DFT results

amorphous hydrogenated silicon carbide (a-SiC:H) containing 42 at.% hydrogen (Si40C44H60 model), reaction Si-H + HBr → Si-Br + H2 of one molecule with one Si-H bond, single representative site, d(Si–H) = 1.48 Å, attacked Si coordination: 1 H + 3 C, leaving H coordination: 1 Si by r2SCAN+rVV10 (remark: the glass is a bond-switching model) → ZPE(pre-reaction complex) − ZPE(free molecule) − ZPE(empty glass) 0.05 eV, zero-point vibrational energy (ZPVE) correction to the saddle-point energy relative to the free molecule and the gas-free glass 0.05 eV, vibrational zero-point term in the reaction energy (starting from the free molecule and the gas-free glass, ending with the by-product as free gas) -0.10 eV